Simulation summary

At the DFT-PBE level, TaYC₂ (R3̄m) shows a volume of 13.1 Å³ per atom.
At the DFT-PBE level, AlLaMgO₄ (I4mm) (remark: doubtful) shows a hole mass (harmonic mean over directions) of 1.892 m_e.
According to r²SCAN+D3(BJ), SnAl₂CdO₆ (P3̄m1) (-1.5% biaxial strain in the (0001) plane) has a lattice constant a of 3.107 Å, a lattice constant c of 13.79 Å, a density of 5.489 g/cm³, a mean distance to the nearest neighbour of 1.896 Å, a shortest distance from Al to its first shell of neighbours of 1.692 Å and a longest distance from Al to its first shell of neighbours of 1.865 Å.
According to rev-vdW-DF2, MoWSe₂Te₂ (P6̄m2) (+0.5% biaxial strain in the (0001) plane) has a lattice constant a of 3.429 Å, a lattice constant c of 13.58 Å, a density of 8.321 g/cm³, a mean distance to the nearest neighbour of 2.643 Å, a shortest distance from Se to its first shell of neighbours of 2.573 Å and a longest distance from Se to its first shell of neighbours of 2.573 Å.
According to AM05, Ga₄Na (I4/mmm) (+1% uniaxial strain along [001]) (remark: without LO-TO splitting) has a highest zone-center phonon frequency of 242 cm⁻¹.
According to AM05, CuSbTe₂ (R3m) has a density of states within about 0.2 eV of the Fermi level of 0.350 states/eV per atom and a mean Fermi velocity of 3.604 10⁵ m/s.
According to DFT-PBEsol, VTaTi₂O₈ (Cmm2) has a volume of 10.5 Å³ per atom.
According to DFT-PBE, NbTaO₅ (I4mm) has a lattice constant a of 5.281 Å, a lattice constant c of 9.636 Å, a density of 4.373 g/cm³ and a mean distance to the nearest neighbour of 1.917 Å.
At the PBEsol+D3 level, orthorhombic tridymite (SiO2) (C2221) (-0.75% uniaxial strain along [100]) shows an energy relative to the unstrained cell of 0.142 meV/atom and a uniaxial stress, positive in tension of -0.441 GPa.
According to SevenNet-l3i5 (machine-learned potential), BiTl₃Se₃ (R3m) has a lowest optical phonon at the zone centre (negative if imaginary) of 24.89 cm⁻¹.
At the DFT (LDA) level, AlIn₂P₂Sb (I4̄m2) (+1.5% biaxial strain in the (001) plane, other dimensions held) shows a lowest optical phonon at the zone centre (negative if imaginary) of 46.80 cm⁻¹.
At the rSCAN level, GaYN₂ (P4/mmm) shows a volume of 12.6 Å³ per atom.
At the revPBE level, NbLiCl₃ (P6₃/mmc) shows a formation energy of -1.09 eV per atom.
At the GFN1-xTB (tight binding) level, Ge₇C (Amm2) shows a lowest optical phonon at the zone centre (negative if imaginary) of -109.5 cm⁻¹.
According to DFT-PBEsol, Al2InN3 (Immm) has a calculated band gap of 2.30 eV.
At the SevenNet-0 (machine-learned potential) level, CuNiCo₂ (P6̄m2) shows a lowest optical phonon at the zone centre (negative if imaginary) of 80.88 cm⁻¹.